Computed values

In$_2$GaAlSe$_6$ (Cm)
functional: DFT-PBE
conduction-band effective mass: 0.25 m₀

SiSn (Pmma), -2.4% biaxial strain in the (100) plane
functional: DFT-PBEsol
cell volume per atom: 25.8 Å^3/atom

PtOTe (P3m1)
functional: rev-vdW-DF2
E$_f$: -0.33 eV atom⁻¹

ordered MnSe$_{0.5}$Te$_{0.5}$ (R3m), magnetic ordering: ferromagnetic
functional: DFT-PBEsol
remark: doubtful
mean density of states in a window of roughly ±0.4 eV centred on E$_F$: 0.527 states/eV per atom
spin polarisation in the vicinity of the Fermi level: -31.48 %

NbW$_2$MoSe$_8$ (P3m1), (0001)-plane biaxial strain: -3.6%
functional: r2SCAN+rVV10
calculated bandgap energy: 0.00 eV

Hf2ZrSnO8 (Cmmm), at 6 GPa
functional: HSE06@PBE
calculated smallest direct gap: 4.713 eV

Zn$_3$S$_2$Se (Imm2), (010)-plane biaxial strain: -3%
functional: DFT-PBEsol
remark: without LO-TO splitting
ω$_{max}$(Γ): 338 1/cm

RbPb2AsBr2 (P-6m2, No. 187)
functional: DFT-r2SCAN
elastic stiffness constant C$_{33}$: 57.56 GPa
elastic stiffness constant C$_{44}$: 18.20 GPa
Poisson's ratio (Voigt–Reuss–Hill average): 0.304
speed of sound (longitudinal, polycrystalline): 2.795 km s⁻¹
polycrystalline transverse sound velocity: 1.482 km s⁻¹
Debye characteristic temperature from elastic data: 152.6 K

TiOSe (F-43m), on the lattice of ZrOSe
functional: DFT-PBE
remark: without LO-TO splitting
ω$_{max}$(Γ): 217 1/cm

TiCoAl$_2$ (P3m1)
functional: DFT-PBE
mean density of states in a window of roughly ±0.2 eV centred on E$_F$: 0.765 states/eV per atom
spin polarisation in the vicinity of the Fermi level: -30.46 %
largest local spin magnetic moment μ$_{spin}$: 0.519 Bohr magnetons
polarization-averaged intraband plasma energy: 2.461 eV
free-carrier plasma energy in the ab plane: 2.447 eV
unscreened plasma frequency along c: 2.489 eV

SbNbC2, sheet, -1.2% uniaxial strain in its plane, at right angles to a shortest lattice vector
functional: DFT-PBEsol
remark: doubtful
conduction band minimum below the vacuum level: 5.15 eV

Ni$_3$Ag$_3$Sn$_2$ (R3m), external pressure of 20 GPa
functional: DFT-PBEsol
unit-cell parameter a: 4.252 angstrom
lattice parameter c: 20.99 angstrom
crystallographic density D$_x$: 11.18 g cm⁻³
mean distance to the closest neighbouring atom: 2.553 angstrom

rutile (titanium dioxide), (001)-plane biaxial strain: +3%
functional: GFN1-xTB (tight binding)
remark: doubtful
conduction-band effective mass: 1.18 m₀
experiment: unstrained TiO2 (anatase, I41/amd): electron mass 1 m_e (approximate)

LuNi$_9$Si$_4$ (I4/mcm)
functional: DFT-PBE
cell volume per atom: 12.2 Å^3/atom

Ta$_2$VN$_3$ (P$\bar{6}$), (0001)-plane biaxial strain: -2.25%
functional: DFT-PBEsol
remark: doubtful
mean density of states in a window of roughly ±0.2 eV centred on E$_F$: 0.179 states/eV per atom

NaLaZr$_2$O$_6$ (Cm)
functional: DFT (LDA)
cell volume per atom: 13.5 Å^3/atom